First-principles data

Within HSE06, Sr2YFe3O8 (P4/mmm) is found to have a calculated least direct gap of 2.86 eV. Within HSE06, AlPSe₃S (P1) is found to have a calculated least direct gap of 2.67 eV and a calculated band gap with spin-orbit coupling of 2.33 eV.